Calculated properties

r2SCAN molecular dynamics predicts that the recoil ejection of S from the surface of S/Mo(110) at a coverage of 10.7 atoms/nm² (kick along the outward normal to the S atom, which has 3 S-Mo bonds to the surface and is outermost, 0.84 nm² cell at 0 K) (remark: this method missed its lab check on differences between elements' cohesive energies) has a threshold recoil energy of 5.41 eV and a ratio of the recoil energy threshold to the removal energy with atoms held fixed of 1.04.

r2SCAN molecular dynamics gives the recoil ejection of Cl from the surface of reconstructed clean m-HfO2(001) surface, subsequently with O exchanged for 2 Cl (0.9 per nm²) (kick along the outward normal to the Cl atom, which has 1 Cl-Hf bond to the surface and is outermost, 1.06 nm² cell at 0 K) (remark: not checked against measurements; the fragment may still share charge with the slab where its flight was stopped) a threshold recoil energy of 6.52 eV and a ratio of the recoil energy threshold to the removal energy with atoms held fixed of 1.16.

r2SCAN molecular dynamics gives the recoil ejection of AlH from the surface of H/Al(111) at a coverage of 14.5 atoms/nm² (kick along the outward normal to the group AlH as a whole, which has 3 Al-H bonds to the surface and whose Al lies 1.58 Å below the highest atom, 0.83 nm² cell at 0 K) (remark: this method missed its lab check on differences between elements' cohesive energies; the fragment may still share charge with the slab where its flight was stopped) an E_th (Al ejected as AlH4) of 4.04 eV.

r2SCAN molecular dynamics gives the recoil ejection of Pt from the surface of clean Pt(110) (kick along the outward normal to the Pt atom, which has 7 Pt-Pt bonds to the surface and is outermost, 0.87 nm² cell at 0 K) (remark: this method missed its lab check on differences between elements' cohesive energies; r2SCAN probably overstates the slab's magnetism) a threshold recoil energy of 6.79 eV and a ratio of the recoil energy threshold to the removal energy with atoms held fixed of 1.12.

r2SCAN molecular dynamics predicts that the recoil ejection of Ir from the surface of clean Ir(111) (kick along the outward normal to the Ir atom, which has 9 Ir-Ir bonds to the surface and is outermost, 0.76 nm² cell at 0 K) (remark: this method missed its lab check on differences between elements' cohesive energies) has a threshold recoil energy of 9.34 eV and a ratio of the recoil energy threshold to the removal energy with atoms held fixed of 1.04.

r2SCAN molecular dynamics predicts that the recoil ejection of O from the surface of bare Cu2O(111) (kick along the outward normal to the O atom, which has 3 O-Cu bonds to the surface and lies 0.01 Å below the highest atom, 1.24 nm² cell at 0 K) (remark: not checked against measurements) has a threshold recoil energy of 7.01 eV and a ratio of the recoil energy threshold to the removal energy with atoms held fixed of 1.05.

r2SCAN molecular dynamics gives the recoil ejection of GeBr from the surface of pristine Ge(100) in the p(2×2) buckled-dimer reconstruction after an uptake of 1.6 Br atoms nm⁻² (kick along the outward normal to the group GeBr as a whole, which has 3 Ge-Ge bonds to the surface and whose Ge lies 2.18 Å below the highest atom, 1.28 nm² cell at 0 K) (remark: this method missed its lab check on differences between elements' cohesive energies; the threshold for a recoil of one of its atoms alone could be quite different) a threshold recoil energy of 6.60 eV and a ratio of the recoil energy threshold to the removal energy with atoms held fixed of 1.43.

r2SCAN molecular dynamics gives the recoil ejection of Cu from the surface of initially bare Cu(111), then modified (added O: 1.5 per nm²) (kick along the outward normal to the Cu atom, which has 9 Cu-Cu and 1 Cu-O bonds to the surface and lies 1.09 Å below the highest atom, 0.66 nm² cell at 0 K) (remark: this method missed its lab check on differences between elements' cohesive energies; it probably has to squeeze past another atom) a threshold recoil energy of 6.08 eV and a ratio of the recoil energy threshold to the removal energy with atoms held fixed of 1.17.

r2SCAN molecular dynamics gives the recoil ejection of O from the surface of clean monoclinic ZrO2(-111) surface (kick 25° from the outward normal at a random open azimuth to the O atom, which has 2 O-Zr bonds to the surface and is outermost, 1.33 nm² cell at 0 K) (remark: not checked against measurements; a weaker kick sends it skimming sideways, and might free it in the end) a threshold recoil energy of 13.0 eV and a ratio of the recoil energy threshold to the removal energy with atoms held fixed of 1.38.

r2SCAN molecular dynamics predicts that the recoil ejection of H from the surface of Si(110)–H (one H per top Si atom) modified by 3.2 nm⁻² of added H (kick along the outward normal to the H atom, which has 1 H-Si bond to the surface and is outermost, 1.25 nm² cell at 0 K) (remark: this method missed its lab check on differences between elements' cohesive energies) has a threshold recoil energy of 4.21 eV and a ratio of the recoil energy threshold to the removal energy with atoms held fixed of 1.10.